Calculated properties

When monoclinic InCuSrS3 in P21/m, #11 is calculated with DFT-r2SCAN, the centre of gravity of the occupied S 3p states with respect to the top of the valence band is -3.42 eV.